Sn$_{6}$Si$_{5}$C (P3m1) was studied in DFT (PBEsol), where its formation energy equals 0.5 eV per atom. Within PBE+D3(BJ), W2Mo2SSe7 (P3m1) (-0.8% biaxial strain in the (0001) plane) is found to have an electron effective mass of 0.60 electron masses.